{"formula": "SiF(OSiH3)(g) dissociating to SiF(g) and SiH3O(g)", "xc": "ωB97M-V//ωB97X-D3(BJ)", "remark": "not checked against measurements", "energy required to break the bond at T = 0 K [eV]": 5.71}
{"formula": "reaction Ni(CH3C(CH2)CH3)Cl* → NiCl* + CH3C(CH2)CH3* on Al/Ni-terminated NiAl(110)", "xc": "r2SCAN+rVV10//rev-vdW-DF2", "remark": "the same calculation in rev-vdW-DF2 missed its lab check; only an estimate, as no saddle converged", "activation energy from the adsorbed reactant [eV]": 1.35}
{"formula": "ZrCl4 adsorbed on Si(100)-(2×1), with one Cl on each dimer atom", "case": "coverage 0.85 per nm², intact", "xc": "ωB97M-V//r2SCAN+rVV10", "remark": "not checked against measurements", "adsorption energy E_ads (negative = exothermic) [eV]": -0.39}
{"formula": "gas-phase fragmentation of the MoCl4Br⁻ anion to Br⁻ and neutral MoCl4", "xc": "ωB97M-V//ωB97X-D3(BJ)", "remark": "not checked against measurements; far from the other functionals", "fragmentation energy at 0 K [eV]": 2.19}
{"formula": "wurtzite Al0.67Sc0.33N with B on 8.33% of the cation sites", "case": "(0001) film at -1% biaxial strain, one quasi-random Al28Sc16B4N48 cell", "xc": "r2SCAN", "remark": "the same calculation in r2SCAN+rVV10 missed its lab check", "ion-clamped dielectric constant perpendicular to c": 5.08, "electronic contribution-only relative permittivity ε_∞,33, 3 ∥ c": 5.29}
{"formula": "surface reaction CH3OH* + O* ⟶ CH3O* + OH* on the Mo(321) slab", "xc": "harmonic transition-state theory on rev-vdW-DF2", "remark": "this method missed its lab check on barriers; a lower minimum lies just before the saddle; no saddle was found on the path", "log10 of the forward rate coefficient in s⁻¹ per surface site at 200 °C, for unit coverages of the reactants": 13.0, "log10 of the forward rate coefficient in s⁻¹ per surface site at 300 °C, for unit coverages of the reactants": 13.1, "log10 of the forward rate coefficient in s⁻¹ per surface site at 400 °C, for unit coverages of the reactants": 13.1}
{"formula": "bare Cu(111)", "case": "reaction Ru(tmm)(CO)3 → Ru(tmm)(CO)2* + CO* (Ru(tmm)(CO)3 = tricarbonyl(trimethylenemethane)ruthenium) at a full inhibitor layer of 2,2,6,6-tetramethyl-3,5-heptanedione (enol) (bound by Hthd → C11H19O2* + ½ H2; 1.3 per nm²), 1.48 nm² cell, gas at 10 Pa", "xc": "transition-state theory on optB88-vdW//r2SCAN+rVV10", "remark": "not checked against measurements; from a constrained structure, not a true saddle; the inhibitors move aside, over an unknown barrier; the top may be a constrained point on the way into the layer; with estimated vibrations", "lg(k/s⁻¹) for the reaction starting from the adsorbed state, 250 °C": 7.1}
{"formula": "WO2⁻ + OH channel of dissociative attachment to WO2(OH) in the gas phase", "xc": "r2SCAN-D4//ωB97X-D3(BJ)", "remark": "not checked against measurements", "0 K thermochemical threshold energy [eV]": 3.25}
{"formula": "pyrite-type SiP2", "sg": "Pa-3", "xc": "RPBE//rev-vdW-DF2", "remark": "not checked against measurements", "ΔE_f (from solid Si and black phosphorus) [eV atom⁻¹]": -0.12}
{"formula": "polar orthorhombic (Pca21) Hf0.5Zr0.5O2 with Y on 12.5% of the cation sites and compensating vacancies on 3.12% of the O sites", "case": "(001) film at +2% biaxial strain, one quasi-random Hf14Zr14Y4O62 cell, single domain, axis 1 the long one and 3 along the polarization as counted from fluorite", "xc": "PBEsol", "remark": "not checked against measurements", "piezoelectric modulus e33 [C m⁻²]": -1.55, "piezoelectric modulus e31 [C m⁻²]": -1.93, "piezoelectric modulus e32 [C m⁻²]": -1.49, "piezoelectric modulus e15 [C m⁻²]": -0.26, "piezoelectric modulus e24 [C m⁻²]": 0.50}
{"formula": "gas-phase dissociative electron attachment e⁻ + Zn(Me-amd) → Zn + Me-amd⁻", "case": "Me-amd: N,N'-dimethylacetamidinato", "xc": "PBE0-D3(BJ)//ωB97X-D3(BJ)", "remark": "not checked against measurements", "0 K thermochemical threshold energy [eV]": -0.41}
{"formula": "clean (111) surface of aluminum", "case": "band of the Al-Cl stretch of Cl bonded to Al (one mode per cell) at the reacting site after the step HfCl4 → HfCl3* + Cl*, supercell cross-section 1.1 nm²", "xc": "r2SCAN+rVV10", "remark": "the product may have lower forms", "⟨d⟩ of the stretching bonds [Å]": 2.175, "bond-projected interatomic force constant in Cartesian coordinates [eV/Å²]": 9.9}
{"formula": "the gas-phase dissociative ionization e⁻ + ZnMe(tBu) → Zn(tBu) + CH3⁺ + 2 e⁻", "xc": "PBE0-D3(BJ)//ωB97X-D3(BJ)", "remark": "not checked against measurements", "0 K thermochemical threshold energy [eV]": 12.83}
{"formula": "amorphous 4:2:3 indium-gallium-zinc oxide", "case": "12 O atoms (those within 4 Å of the defect) at an O vacancy (charge 0; the missing O was bonded to 2 In and 2 Zn; nearest metals In at 1.7 Å, In at 2.2 Å, Zn at 2.2 Å, Zn at 2.6 Å and In at 3.4 Å)", "xc": "r2SCAN", "remark": "not checked against measurements; a learned potential made the glass", "average defect-induced change in the initial-state O 1s binding energy of the same atoms [eV]": -0.07}
{"formula": "Al2Cu", "sg": "I4/mcm", "case": "unsupported (110) film with a thickness of 2.26 nm, made, 21-atomic-layer slab with two Al-terminated surfaces, each cleaved 1.35 Å above the underlying Al layer", "xc": "r2SCAN", "relaxed interlayer distance between layers 1 and 2 from the top [Å]": 1.257, "relaxed interlayer distance between layers 2 and 3 from the top [Å]": 0.883, "relaxed interlayer distance between layers 3 and 4 from the top [Å]": 0.703}
{"formula": "3R-MoS2", "case": "sulfur-site fluorine, substitutional site 3a, coordination number 3 with Mo ligands, mean bond length at the site 2.40 Å", "xc": "DD-RSH-CAM", "remark": "this method missed its lab check", "upper limit of the stable charge-state range [e]": 1, "minimum stable charge state [e]": -1}
{"formula": "SiMe3Cl adsorbed on bare β-Ga2O3(010)", "case": "coverage 0.73 per nm², reacted: split into SiC3H9 (on O) and Cl (on Ga), 1 Si-Cl bond opened", "xc": "rev-vdW-DF2//r2SCAN+rVV10", "remark": "not checked against measurements; the surface is metastable, as it has a lower form; other products may be lower", "reactive adsorption energy from the gas (negative if exothermic) [eV]": -2.43}
{"formula": "HfCl4 on the bare surface of amorphous HfO2", "case": "coverage 0.84 per nm², reacted: split into HfCl3 (on Hf and O) and Cl (on Hf), 1 Hf-Cl bond opened", "xc": "RPBE-D3//r2SCAN+rVV10", "remark": "not checked against measurements; one small patch, and a learned potential made the glass; other products may be lower", "reactive adsorption energy from the gas (negative if exothermic) [eV]": -3.17}
{"formula": "3C-SiC", "sg": "F-43m", "case": "carbon-site palladium", "xc": "r2SCAN with HSE06 band edges", "remark": "less sure for a partly filled d or f shell", "(2+/+) level relative to the valence band maximum [eV]": 1.75, "(2+/+) level's depth below the conduction band minimum [eV]": 0.47, "(+/0) level relative to the valence band maximum [eV]": 2.11, "donor ionization energy (+/0) [eV]": 0.12}
{"formula": "thermal ALD of RhSi on silicon-terminated RhSi(011) (MnP structure type, b < a < c) with [RhCl(PF3)2]2 as the precursor followed by SiH2Cl2 as the co-reactant", "case": "doses: 10 Pa for 2 s then 100 Pa for 10 s, with 5 s purges", "xc": "a mean-field microkinetic model on r2SCAN+rVV10//rev-vdW-DF2 (worse than guessing on published processes)", "remark": "this model missed its lab check; growth from the precursor alone may be false; some by-products' volatility is assumed; saturation is unsure, as dense layers rebuild the surface; a dose's limit may be the assumed depth at some temperatures", "minimum ALD-window substrate temperature (50–400 °C scanned) [°C]": 250, "maximum ALD window temperature in a 50–400 °C scan [°C]": 400}
{"formula": "beta-Si3N4", "case": "gold interstitial", "xc": "DD-RSH-CAM", "remark": "a lower state may be missing; a charge may not be stable; the carriers may be the host's own; this method missed its lab check", "upper limit of the stable charge-state range [e]": 2}
{"formula": "vacancy-compensated Sc-doped ZrO2 (monoclinic, P21/c) with 6.25% Sc on cation sites and 1.56% vacancies on O sites", "case": "epitaxially strained to the (001) plane of the polar phase at -3% biaxial strain, in its own lowest-energy orientation, single Zr30Sc2O63 SQS", "xc": "PBEsol", "remark": "not checked against measurements", "energy referenced to the polar Pca21 film [meV per formula unit]": -38.5}
{"formula": "fluorine interstitial defect in a-In-Ga-O, In/Ga = 2/1", "case": "site where it relaxes to a fluoride ion in the -1 charge state, d(F–Ga) = 1.98 Å, d(F–In) = 2.21, 2.35 Å, E_F = E_C, μ_F = ½E(F2)", "xc": "HSE06 (relaxed in HSE06)", "remark": "a learned potential made the glass; not checked against measurements; one site in one model", "E_f (q = -1) [eV]": -3.38}
{"formula": "PH3 adsorbed on dried amorphous SiO2, with strained, exposed Si and 1.4 free OH per nm²", "case": "coverage 0.69 per nm², intact", "xc": "rev-vdW-DF2//r2SCAN+rVV10", "remark": "the same calculation in r2SCAN+rVV10 missed its lab check; one small patch, and a learned potential made the glass; the surface is metastable, as it has a lower form", "adsorption energy E_ads (negative = exothermic) [eV]": -0.61}